First-principles data

r2SCAN run on GaInZn3O6 in R3m finished: clamped-ion permittivity ε∞ computed with the r2SCAN functional = 4.12
r2SCAN run on Ba4B11O20F in Cmc21 finished: clamped-ion permittivity ε∞ computed with the r2SCAN functional = 2.68
r2SCAN run on In3NaAs2Se2 in P-4m2 finished: clamped-ion permittivity ε∞ computed with the r2SCAN functional = 7.64
r2SCAN run on Cd2HgTe3 in P3m1 finished: clamped-ion permittivity ε∞ computed with the r2SCAN functional = 9.84